DFT results

1. ordered GeS0.5Se0.5 (space group #11), nanosheet, 2-layer stack: rev-vdW-DF2 (remark: doubtful) electron effective mass 1.48 m₀
2. Li2Zn2AsP (space group #115): SCAN electron effective mass 0.29 m₀
3. InGa2Al2P2As3 (space group #6): PBEsol electron effective mass 0.08 m₀
4. Mo3SSe5 (space group #8): GLLB-SC (remark: doubtful) electron effective mass 0.57 m₀
5. Mg4SnSiO8 (space group #216): r2SCAN electron effective mass 0.36 m₀
6. In2TeSe (space group R3m): r2SCAN+D3(BJ) electron effective mass 0.10 m₀
7. BiSbSe2Te (space group #160): WC (remark: doubtful: the gap is so narrow that the bands may be inverted) electron effective mass 0.11 m₀
8. Na2Bi2SO3 (space group #44): mBJ electron effective mass 0.89 m₀
9. Cs4Ag2SbBi (space group Amm2): r2SCAN+rVV10 electron effective mass 0.23 m₀
10. Rb4B4Se5S7 (space group #1): PBEsol (remark: doubtful) electron effective mass 1.83 m₀
11. In2ScAlN4 (space group P2/m): PBE electron effective mass 0.14 m₀
12. Mg2CdHg3Te6 (magnesium cadmium mercury telluride) (space group #5): PBE+D3 electron effective mass 0.07 m₀
13. Ba2SrHfTi2O9 (space group #65): rSCAN (remark: doubtful: the result may have an error that comes from the set-up or the analysis) electron effective mass 0.75 m₀
14. SnGe2Si3N8 (space group #6): r2SCAN electron effective mass 0.36 m₀
15. CdI2 (cadmium iodide) (space group #160), nanosheet, 3-layer stack: PBE+D3(BJ) electron effective mass 0.46 m₀
16. CsRbPtCl3Br3 (space group #160): r2SCAN+D3(BJ) electron effective mass 0.81 m₀
17. Si3Ge2Sn (space group P3m1): r2SCAN (remark: doubtful) electron effective mass 0.15 m₀
18. ZrNCl (space group #166), nanosheet, 2-layer stack: PBE+D3(BJ) electron effective mass 0.57 m₀
19. Sc2Te3 (scandium telluride) (space group #166), nanosheet, 3-layer stack: vdW-DF-cx electron effective mass 0.45 m₀
20. 3R-MoSe2 (space group R3m), sheet, 4 layers: r2SCAN+D3(BJ) (remark: doubtful) electron effective mass 0.69 m₀
21. TiGe2O6 (space group #5): PBEsol electron effective mass 1.30 m₀
22. InGa4As4P (space group I-4): PBEsol electron effective mass 0.03 m₀
23. Al4AsPSb2 (space group #111): PBEsol electron effective mass 0.16 m₀
24. Ag3NbTe3S (space group #160): PBE electron effective mass 1.06 m₀